Within r2SCAN meta-GGA, hexagonal Hg5Ra (P6/mmm, no. 191) is found to have a reflectance (450 nm) of 52 %, a reflectance (550 nm) of 46 %, a reflectance (633 nm) of 49 % and a reflectance (650 nm) of 48 %.
monoclinic ZnAu6Zr (C2/m, no. 12) was studied in r2SCAN meta-GGA, where its permittivity at 633 nm (ε1) equals -2.2 and its permittivity at 633 nm (ε2) equals 23.
Within r2SCAN+U, alluaudite-type NaMn3H2P3O12 is found to have an electrons per atom (filled shells, O 2p) of 5.1 and a band centre from the valence band top (filled shells, O 2p) of -4.46 eV.
Within r2SCAN shifted to the HSE06 gap, NaNpF4 (I41/amd) is found to have a refractive index at 589 nm (across c) of 1.55 and a refractive index at 589 nm (along c) of 1.60.